orthorhombic EuAg (#62) | HSE06 | bulk modulus 28 GPa